First-principles data

Task: estimate the DFT-HSE06 result for RuIr₃S₈ (R3̄, rhombohedral) (remark: doubtful: it includes the strain energy of another functional's geometry).
Answer: formation energy referenced to the Pa3̄ phases of IrS₂ and RuS₂ 23.00 meV/atom